Within r2SCAN+rVV10, copper(111) [Fm-3m] on a scandium disilicate (110) [C2/m] substrate (remark: this method failed a lab check: work of separation) is found to have a work of interfacial separation of 0.751 J/m2. Within r2SCAN+rVV10 with HSE06 band edges, R-3 La4Ti3O12(10-14) on F-43m ZnSe(100) is found to have a valence-band offset (film minus the substrate) of -2.51 eV and a conduction-band offset (film minus the substrate) of -0.352 eV. Within a dielectric-dependent hybrid with spin–orbit coupling, β-Al0.25In0.25Ga1.5O3/β-AlInxGa1−xO3 (x = 0.5) (substrate: β-Al0.25In0.25Ga1.5O3(001)) is found to have a conduction-band offset (second layer minus the first layer) of 0.157 eV, a calculated Eg(first layer) of 4.93 eV and a calculated Eg(second layer) of 5.13 eV. potassium tantalate/KTaxNb1−xO3 (x = 0.5) (substrate: GdScO3(001)) was studied in a dielectric-dependent hybrid with spin–orbit coupling, where its valence-band offset (first layer minus the second layer) equals -0.101 eV, its calculated Eg(first layer) equals 3.80 eV and its calculated Eg(second layer) equals 3.33 eV. Within r²SCAN, intermetallic Co3Ni5 (space group #10) is found to have an elastic shear modulus of 102 GPa and a modulus of elasticity of 265 GPa. Within r²SCAN, gallium nitride covered by Er0.6Sr0.4O1.3 (remark: a learned potential made the glass) is found to have a density of the dielectric of 6.79 g/cm3 and a relative permittivity of the insulating film at optical frequencies of 3.50. Within r2SCAN+rVV10, Fm-3m Co2FeAl(100) on P4/nmm PrOCl(001) is found to have a shortest interfacial contact distance of 2.40 Å and an interfacial dipole shift of 0.491 eV. Im-3m Fe(111) on Fm-3m Cs2SnCl6(111) was studied in r2SCAN+rVV10, where its shortest interfacial contact distance equals 2.37 Å and its interfacial dipole shift equals 0.407 eV.